gas-phase ligand exchange via proton transfer TaI5 + (CH3)3CNH2 → Ta((CH3)3CNH)I4 + HI
functional: transition-state theory with Eckart tunneling on PW6B95-D3(BJ)//ωB97X-D3(BJ)
remark: the same calculation in ωB97M-V missed its lab check on rates
log10 of the rate constant in cm³ molecule⁻¹ s⁻¹ (100 °C, high-pressure limit): -20.7
log10 of the rate constant in cm³ molecule⁻¹ s⁻¹ (200 °C, high-pressure limit): -19.7
log10 of the rate constant in cm³ molecule⁻¹ s⁻¹ (300 °C, high-pressure limit): -19.0
log10 of the rate constant in cm³ molecule⁻¹ s⁻¹ (400 °C, high-pressure limit): -18.4

monoclinic HfO2 (space group P2_1/c), complex formed by a substitutional Sn impurity at the Hf site and a substitutional In impurity at the Hf site, charge 0, spin 1/2, about C1 symmetry, nucleus: Hf with 7 O at 2.03 to 2.21 Å, 2.14 Å from the atom with the most spin
functional: r2SCAN on HSE06 geometries
remark: a lower, rearranged state exists
net spin on the atom (in its Voronoi cell): -0.014 electrons

HfZrO4 (space group Pc), complex formed by a substitutional Y impurity at the Hf site and a substitutional F impurity at the O site, polar orthorhombic phase, Hf and Zr in alternate (001) planes, charge +1, spin 1/2, on the O site with 2 Hf and 1 Zr at a mean 2.11 Å, about C1 symmetry, nucleus: F with 1 Y at 2.20 Å, 1 Zr at 2.21 Å, 1 Hf at 2.23 Å and 1 O at 2.41 Å, part of the defect, 3.17 Å from the atom with the most spin
functional: r2SCAN on HSE06 geometries
remark: a lower, rearranged state exists; in a test radical the isotropic part was over 25% off the all-electron value
isotropic ¹⁹F hyperfine coupling a: -0.53 MHz
axial ¹⁹F hyperfine coupling b (A∥ = a + 2b): 1.17 MHz

the gas-phase protolysis SiF2(NH2)2 + NH3 → SiF(NH2)3 + HF
functional: transition-state theory with Eckart tunneling on r2SCAN-D4//ωB97X-D3(BJ)
remark: the same calculation in ωB97M-V missed its lab check on rates
log10 of the rate constant in cm³ molecule⁻¹ s⁻¹ (100 °C, high-pressure limit): -24.7
log10 of the rate constant in cm³ molecule⁻¹ s⁻¹ (200 °C, high-pressure limit): -22.5
log10 of the rate constant in cm³ molecule⁻¹ s⁻¹ (300 °C, high-pressure limit): -21.0
log10 of the rate constant in cm³ molecule⁻¹ s⁻¹ (400 °C, high-pressure limit): -20.0

initially bare Mo(110), then modified (added N: 7.2 per nm²), recoil ejection of MoN from the surface, kick along the outward normal to the group MoN as a whole with ligands that it shared with its neighbours, which has 10 Mo-Mo, 1 Mo-N and 2 N-Mo bonds to the surface and whose Mo lies 1.01 Å below the highest atom, 0.84 nm² cell at 0 K
functional: r2SCAN
mean Bader charge of the Mo bonded to it (before the kick): 0.28 e
mean Bader charge of the N bonded to it (before the kick): -1.09 e

gas-phase dissociative ionization e⁻ + AsH(NEtMe)2 → AsH(NEtMe)⁺ + NEtMe + 2 e⁻
functional: ωB97M-V//ωB97X-D3(BJ)
remark: not checked against measurements
thermochemical threshold energy at 0 K: 8.92 eV

bare W(110) facet, reaction SiCl4 → SiCl3* + Cl* (dissociative adsorption), 1.13 nm² cell
functional: rev-vdW-DF2//r2SCAN+rVV10
remark: not checked against measurements
adsorption energy before reaction (negative if bound): -0.56 eV
reaction energy (from the separated reactants to the product, at the best site found): -3.25 eV

hexagonal La2O3 (space group P-3m1), interstitial O, net spin 0 μB at charge 0 and 1 μB at charge -1, in a metastable form at charge 0
functional: HISS
remark: a lower electronic state was found; one charge is never the lowest (negative U); one vibration describes it poorly; such values missed their lab check
Huang Rhys factor (charge 0, from the geometry of charge -1): 52
effective phonon energy (charge 0, along the 0/-1 configuration coordinate): 66 meV
effective phonon energy (charge -1, along the 0/-1 configuration coordinate): 21 meV

non-crystalline In-Ga oxide of metal composition In:Ga = 1:5, O atom (bonded to 1 In and 2 Ga; 2.38 Å from the defect) at an O vacancy holding one H (charge +1; as H on metal; the missing O was bonded to 4 Ga; nearest metals Ga at 1.9 Å, Ga at 2.1 Å, Ga at 2.5 Å, Ga at 2.7 Å and Ga at 3.0 Å)
functional: HSE06 on r2SCAN geometries
remark: such values missed their lab check; a learned potential made the glass; the structure isn't a minimum in HSE06; includes a lasting rearrangement of the glass
quadrupole coupling C_Q of ¹⁷O: 4.54 MHz

the reaction IrCl(CO)3* → Ir(CO)3* + Cl* on Ir(111) precovered with 5.8 NH per nm², 1.03 nm² cell
functional: harmonic transition-state theory on optB88-vdW//rev-vdW-DF2
remark: the same calculation in rev-vdW-DF2 missed its lab check on clean surfaces' barriers; a bond is so stretched that an adsorbate may be little more than its pieces; the layer rearranges into a higher form than its reference, and a lower one may exist; the saddle has no imaginary mode on a rigid slab; may be too fast, as any rise to the separated fragments isn't counted
log10 of the forward rate constant in s⁻¹ (200 °C): 8.6
log10 of the forward rate constant in s⁻¹ (300 °C): 9.3
log10 of the forward rate constant in s⁻¹ (400 °C): 9.8

the product complex of the gas-phase ligand exchange ZrH3F + SiH4 → ZrH4 + SiH3F, singlet
functional: ωB97M-V//ωB97X-D3(BJ)
remark: not checked against measurements
enthalpy at 298 K relative to the separated reactants: 63.9 kJ/mol

Cp adsorbed on Si-terminated MnP-type RhSi(011) (axes b < a < c) precovered with 12.6 Si per nm², 1.58 nm² cell
functional: rev-vdW-DF2
remark: the search may have missed a lower arrangement of the layer
net Bader charge on the adsorbate: -1.74 e
work function change on adsorption: -0.27 eV
highest harmonic wavenumber of the adsorbate: 3107 cm-1